First-principles data

compound, system, method, O-Ca separation at the saddle point (bond formed in the reaction) [Å], H-F separation at the saddle point (bond formed in the reaction) [Å], H-O separation at the saddle point (bond broken in the reaction) [Å], F–Ca separation at the saddle point (shortest of 3 bonds broken in the reaction) [Å], F–Ca separation at the saddle point (longest of 3 bonds broken in the reaction) [Å], lower bound on the magnitude of the transition-state imaginary frequency [1/cm]
(111)-oriented CaF₂ surface, "ligand transfer F* + Hacac → acac* + HF, which hands acac to a top Ca atom (originally bonded to 7 F), A = 1.52 nm² per surface cell", r2SCAN+rVV10, 3.29, 1.17, 1.16, 2.20, 3.77, 38